{"formula": "rutile TiO2", "case": "F on the O site (F(O)), charge 0, spin 1/2, about Cs symmetry, nucleus: Ti with 6 O at 1.92 to 2.00 Å, 3.5 Å from the atom with the most spin", "xc": "PBEsol on HSE06 geometries", "remark": "hardly checked against measurements for such a metal; the orbital term is left out, and may be large", "A_dip(⁴⁷Ti) (A∥ = A_iso + 2A_dip) [MHz]": -0.49}